Simulation summary

r2SCAN+rVV10 gives the band of the bend of OH bonded to Si (mixed with the Si-O stretch of OH bonded to Si; umbrella of SiH3 bonded to O; the 2nd highest in wavenumber of 3 such; one mode per cell) at the reacting site after the step O-H* + SiH3(NiPr2) → O-SiH3* + HNiPr2 on amorphous SiO2 with 4.1 OH/nm² (cell covering 1.5 square nanometres) (remark: one small patch, and a learned potential made the glass; the product may have lower forms) a share of the named motion in the band of 37 %.
r2SCAN+rVV10 predicts that the band of the twist of NH2 bonded to two Si (mixed with the Mo-N stretch of N bonded to Mo and Si; one mode per cell) at the reacting site before the step N-MoF5* + N2H4 → N-MoF4(NHNH2)* + HF (earlier: MoF6 binds at N-H and loses F as HF; one surface proton had also moved) on β-Si3N4(0001) with 6.0 NH2 and 6.0 NH per nm² (1.5 nm² cell) has a share of the named motion in the band of 59 %.
r2SCAN+rVV10 gives the band of the twist of SiH2 bonded to C and Si (one mode per cell) at the reacting site after the step Si2H6(g) → Si2H5* + H* (at the two atoms of one dimer (bare Si and bare C)) on bare Si(001)-2×1 (cell covering 2.4 square nanometres) (remark: the product may have lower forms) a share of the named motion in the band of 60 %.
r2SCAN+rVV10 predicts that the band of the antisymmetric deformation of CH3 bonded to N (the lower in wavenumber of 2 such; 2 modes per cell) at the reacting site after the step SiMe3(NMe2) → SiMe3* + NMe2* on m-HfO2(-111) surface without adsorbates (cell covering 1.3 square nanometres) (remark: the product may have lower forms) has a share of the named motion in the band of 73 %.
r2SCAN+rVV10 predicts that the band of the torsion of CH3 bonded to N (mixed with the skeletal bend at N bonded to two C, Hf and Ru; rock of CH3 bonded to N; the higher in wavenumber of 2 such; one mode per cell) at the reacting site after the step Hf(NMe2)4 → Hf(NMe2)3* + NMe2* on pristine Ru(0001) slab (cell covering 1.0 square nanometres) (remark: the product may have lower forms) has a share of the named motion in the band of 20 %.